Relaxed structures from a DFT study of an O vacancy holding one H in amorphous In-Mg oxide (In:Mg = 5:1)

They can include metastable forms and reference structures, such as a clean host or a free molecule. Learned potentials proposed many of the starting structures, and made any amorphous part.

A periodic cell (HIn50Mg10O84, charge +1), relaxed in r2SCAN:
145
Lattice="12.4123 0 0 0 12.4123 0 0 0 12.4123" pbc="T T T"
O 7.364 0.506 0.142
Mg 2.631 5.209 0.142
O 5.602 10.143 0.11
Mg 9.504 7.946 0.718
O 6.968 4.735 0.805
In 3.575 10.962 0.772
In 10.1 11.39 0.887
In 2.934 2.057 1.145
O 12.346 11.311 1.069
O 0.756 1.694 1.205
O 5.016 2.22 1.235
O 9.631 5.907 1.27
In 5.874 6.594 1.37
O 1.316 5.058 1.62
O 4.151 5.298 1.557
In 11.752 5.726 1.633
O 2.172 9.579 1.598
O 11.125 3.501 1.655
In 9.025 3.683 1.712
O 7.737 7.88 1.684
In 0.064 9.288 1.797
O 10.339 9.411 1.816
O 8.07 10.854 1.944
In 6.409 9.581 2.023
In 7.676 0.456 2.306
O 2.887 0.196 2.37
O 9.907 0.465 2.385
In 5.858 3.733 2.387
O 7.588 2.471 2.501
O 4.692 10.656 2.521
In 0.861 0.031 2.581
O 4.99 7.998 2.672
In 0.483 3.194 2.821
O 12.186 7.47 2.763
Mg 8.449 6.291 2.91
O 2.629 3.131 3.093
In 2.676 5.574 3.081
O 6.517 5.713 3.263
In 3.317 9.107 3.291
In 9.039 9.293 3.424
O 8.959 4.543 3.753
O 12.026 4.816 3.854
In 4.305 12.128 3.872
O 2.317 7.458 3.986
O 0.183 10.978 3.972
O 0.059 1.489 4.077
O 7.001 9.281 4.131
O 9.51 7.373 4.187
In 10.745 12.235 4.163
O 6.477 12.38 4.158
Mg 5.97 7.567 4.4
O 5.69 3.291 4.515
In 11.696 6.959 4.672
O 9.488 10.745 4.796
In 3.663 3.138 4.936
O 3.239 10.566 4.861
O 2.835 5.044 5.1
In 10.416 4.292 5.205
In 7.313 4.528 5.245
O 4.101 1.102 5.325
In 7.358 10.74 5.621
In 6.445 1.474 5.681
O 6.963 6.546 5.711
In 1.372 10.733 5.776
O 8.124 2.662 5.877
H 11.315 5.755 5.991
In 2.86 7.086 5.981
O 4.77 8.036 6.013
O 10.85 0.2 6.157
In 0.03 1.618 6.214
In 8.9 7.335 6.293
O 11.067 8.216 6.299
O 10.828 2.887 6.634
O 9.091 5.277 6.597
O 8.523 9.294 6.637
O 7.782 0.027 6.801
O 1.454 0.223 6.801
O 1.01 6.385 6.824
Mg 10.332 10.154 6.778
O 2.182 8.962 6.851
O 3.449 3.097 7.04
In 9.322 1.351 7.143
In 1.935 4.541 7.294
O 12.313 10.365 7.261
In 3.438 0.933 7.356
In 4.236 9.623 7.394
In 5.772 6.587 7.45
O 6.152 10.477 7.477
O 5.591 1.367 7.626
O 6.464 4.506 7.648
O 3.739 5.93 7.594
In 0.296 8.246 7.593
O 0.768 2.832 7.861
O 3.331 11.363 8.183
In 8.47 4.594 8.428
O 7.546 7.335 8.364
Mg 7.792 9.455 8.396
Mg 6.56 12.275 8.52
In 5.13 3.164 8.657
In 0.334 11.866 8.651
O 11.032 0.691 8.769
O 9.06 2.636 8.904
In 11.233 2.892 8.884
O 9.837 10.045 8.869
O 4.433 8.155 9.066
O 3.586 1.76 9.396
O 1.814 4.84 9.424
O 10.614 4.957 9.357
In 3.417 6.317 9.629
O 0.091 7.766 9.601
O 8.118 0.066 9.818
O 4.704 4.761 10.018
Mg 9.934 11.833 9.96
In 0.067 5.693 10.09
O 1.376 0.425 10.246
In 1.88 2.65 10.193
O 6.97 9.387 10.209
In 3.391 12.037 10.164
O 0.063 10.482 10.344
O 5.509 12.03 10.318
O 7.921 5.266 10.381
O 6.409 2.615 10.539
In 7.569 7.377 10.46
In 10.781 9.079 10.506
Mg 8.306 1.884 10.679
O 12.299 3.033 10.671
In 4.973 8.965 10.914
O 9.496 7.475 11.216
In 1.372 8.748 11.177
O 3.075 10.027 11.193
In 6.191 4.538 11.359
In 9.776 5.224 11.44
O 2.436 6.893 11.367
In 7.325 11.146 11.355
O 9.399 10.453 11.586
Mg 0.204 11.992 11.633
O 10.8 0.402 11.714
O 5.807 7.054 11.662
In 5.512 1.221 11.836
O 9.356 3.161 11.988
O 2.716 3.366 11.953
O 11.758 5.543 11.962
O 3.555 0.371 12.173
O 12.061 8.519 12.273
In 11.373 2.301 12.378

A periodic cell (HIn50Mg10O84, charge +1), relaxed in HSE06:
145
Lattice="12.4123 0 0 0 12.4123 0 0 0 12.4123" pbc="T T T"
O 5.591 10.123 0.122
O 7.307 0.434 0.209
Mg 2.623 5.212 0.154
Mg 9.477 7.932 0.725
O 6.953 4.745 0.793
In 3.58 10.96 0.774
In 10.106 11.38 0.895
O 12.344 11.307 1.083
O 0.758 1.688 1.217
In 2.934 2.055 1.159
O 5.004 2.257 1.213
O 9.638 5.895 1.264
In 5.861 6.59 1.379
O 11.126 3.485 1.624
O 1.314 5.064 1.631
O 4.131 5.334 1.565
In 11.757 5.711 1.614
O 2.17 9.604 1.622
In 9.04 3.69 1.694
O 7.724 7.875 1.696
In 0.07 9.273 1.741
O 10.342 9.395 1.806
In 6.399 9.582 2.036
O 8.069 10.829 1.99
In 7.685 0.44 2.337
O 2.89 0.206 2.379
O 9.898 0.41 2.419
In 5.88 3.721 2.371
O 7.612 2.466 2.456
O 4.69 10.661 2.523
In 0.87 0.029 2.587
O 12.192 7.47 2.726
O 5.006 8.007 2.691
In 0.476 3.187 2.814
Mg 8.441 6.289 2.898
O 2.616 3.132 3.102
In 2.67 5.569 3.091
O 6.524 5.686 3.249
In 3.316 9.106 3.289
In 9.024 9.317 3.407
O 8.974 4.545 3.751
O 12.002 4.814 3.811
In 4.296 12.122 3.879
O 2.357 7.45 3.998
O 0.195 11.02 4.006
O 0.07 1.497 4.074
O 9.489 7.393 4.171
O 7.004 9.293 4.159
In 10.76 12.197 4.18
O 6.469 12.394 4.164
Mg 5.971 7.587 4.42
O 5.684 3.284 4.492
In 11.634 7.004 4.611
O 3.214 10.571 4.833
O 9.501 10.716 4.819
In 3.665 3.139 4.931
O 2.843 5.04 5.104
In 10.44 4.328 5.198
In 7.321 4.515 5.191
O 4.098 1.101 5.327
In 7.376 10.736 5.647
In 6.419 1.47 5.692
O 6.961 6.513 5.698
In 1.384 10.746 5.796
O 8.077 2.67 5.878
H 11.375 5.797 5.942
In 2.867 7.08 5.995
O 10.835 0.235 6.147
O 4.779 8.024 6.053
In 0.023 1.622 6.194
In 8.882 7.336 6.271
O 11.082 8.214 6.281
O 10.813 2.899 6.597
O 9.117 5.303 6.598
O 8.526 9.275 6.661
O 7.777 0.039 6.799
O 1.443 0.228 6.823
O 2.191 8.969 6.845
Mg 10.336 10.118 6.802
O 1.059 6.38 6.894
O 3.456 3.095 7.032
In 9.312 1.378 7.105
In 1.954 4.532 7.31
O 12.318 10.365 7.266
In 3.431 0.938 7.359
In 5.78 6.55 7.437
In 4.245 9.605 7.441
O 6.161 10.471 7.485
O 5.58 1.368 7.636
O 3.763 5.926 7.612
In 0.309 8.242 7.569
O 6.468 4.499 7.688
O 0.745 2.852 7.8
O 3.37 11.374 8.186
In 8.475 4.6 8.407
O 7.502 7.336 8.376
Mg 7.773 9.445 8.407
Mg 6.554 12.278 8.528
In 5.124 3.158 8.667
In 0.312 11.876 8.656
O 11.028 0.7 8.771
O 9.075 2.654 8.865
In 11.248 2.897 8.857
O 9.826 10.047 8.885
O 4.377 8.173 9.113
O 3.564 1.772 9.39
O 1.812 4.816 9.435
O 10.645 4.952 9.354
In 3.426 6.295 9.637
O 0.088 7.778 9.575
O 8.111 0.086 9.843
O 4.703 4.741 10.043
Mg 9.925 11.844 9.963
In 0.085 5.717 10.076
O 1.384 0.407 10.249
In 1.883 2.643 10.233
O 6.963 9.386 10.224
In 3.397 12.043 10.168
O 0.05 10.488 10.329
O 5.509 12.041 10.329
O 7.944 5.271 10.365
In 7.566 7.379 10.463
In 10.773 9.095 10.514
Mg 8.316 1.925 10.619
O 6.413 2.609 10.557
O 12.296 2.989 10.651
In 4.972 8.958 10.934
In 1.38 8.752 11.118
O 9.487 7.485 11.22
O 3.068 10.03 11.205
In 6.22 4.538 11.344
O 2.41 6.882 11.341
In 9.796 5.223 11.413
In 7.318 11.147 11.354
O 9.39 10.468 11.597
Mg 0.203 11.976 11.634
O 10.809 0.393 11.736
O 5.821 7.059 11.67
In 5.527 1.215 11.857
O 11.763 5.552 11.941
O 9.364 3.17 11.964
O 2.684 3.365 11.984
O 3.571 0.365 12.182
O 12.088 8.538 12.23
In 11.378 2.29 12.36
